Task: estimate the r2SCAN+rVV10 result for InPS4 (I-4, No. 82).
Answer: dh 0.0 pC/N, largest shear component of the piezoelectric tensor dij 21.4 pC/N and k²_max (thickness-shear mode) 2.8 %

Q: What does DFT (r2SCAN) give for TiBa2Si2O8 (P4bm, No. 100)?
A: The dh is 5.6 pC/N, the lowest eigenvalue of the piezoelectric strain tensor d_3jk (field along polar axis 3) is -1.0 pC/N, the largest shear component of the piezoelectric tensor dij is 44.0 pC/N and the k²_max (thickness-shear mode) is 25.5 %.

Task: estimate the DFT (r2SCAN) result for Nd3GaO6 (Cmc21).
Answer: dh 0.8 pC/N, lowest eigenvalue of the piezoelectric strain tensor d_3jk (field along polar axis 3) -0.8 pC/N, largest shear component of the piezoelectric tensor dij 6.6 pC/N and k²_max (thickness-shear mode) 1.5 %

Task: estimate the DFT (r2SCAN) result for NaSbF6 (P312, No. 149).
Answer: dh 0.0 pC/N, largest shear component of the piezoelectric tensor dij 15.5 pC/N and k²_max (thickness-shear mode) 4.3 %

Q: What does DFT (r2SCAN) give for IrBaNaH6 (F-43m, No. 216)?
A: The dh is 0.0 pC/N, the largest shear component of the piezoelectric tensor dij is 39.0 pC/N and the k²_max (thickness-shear mode) is 19.0 %.

Task: estimate the r2SCAN+rVV10 result for ScCaLiN2 (P3m1, No. 156).
Answer: dh 3.2 pC/N, lowest eigenvalue of the piezoelectric strain tensor d_3jk (field along polar axis 3) -2.1 pC/N, largest shear component of the piezoelectric tensor dij 15.7 pC/N and k²_max (thickness-shear mode) 8.0 %

Task: estimate the DFT (r2SCAN) result for Na5H5O4 (C2, No. 5).
Answer: dh 0.2 pC/N, lowest eigenvalue of the piezoelectric strain tensor d_3jk (field along polar axis 3) -11.7 pC/N, largest shear component of the piezoelectric tensor dij 27.7 pC/N and k²_max (thickness-shear mode) 8.7 %

Q: What does DFT (r2SCAN) give for RbNaSiO3 (Pna21)?
A: The dh is 2.9 pC/N, the lowest eigenvalue of the piezoelectric strain tensor d_3jk (field along polar axis 3) is -2.0 pC/N, the largest shear component of the piezoelectric tensor dij is 6.2 pC/N and the k²_max (thickness-shear mode) is 2.1 %.

Q: What does DFT (r2SCAN) give for K2NbO4H (Pc, No. 7)?
A: The dh is 26.4 pC/N, the largest shear component of the piezoelectric tensor dij is 48.9 pC/N and the k²_max (thickness-shear mode) is 24.6 %.

Task: estimate the DFT (r2SCAN) result for Na6As2S7 (R3, No. 146).
Answer: dh 3.8 pC/N, largest shear component of the piezoelectric tensor dij 30.4 pC/N and k²_max (thickness-shear mode) 11.3 %

Task: estimate the DFT (r2SCAN) result for PbBi2O3(TeO3) (Cmc21).
Answer: dh 3.5 pC/N, lowest eigenvalue of the piezoelectric strain tensor d_3jk (field along polar axis 3) -3.2 pC/N, largest shear component of the piezoelectric tensor dij 81.9 pC/N and k²_max (thickness-shear mode) 22.7 %

Task: estimate the DFT (r2SCAN) result for Zn2BaO3 (Cmc21, No. 36).
Answer: dh 3.7 pC/N, lowest eigenvalue of the piezoelectric strain tensor d_3jk (field along polar axis 3) -6.0 pC/N, largest shear component of the piezoelectric tensor dij 27.1 pC/N and k²_max (thickness-shear mode) 14.0 %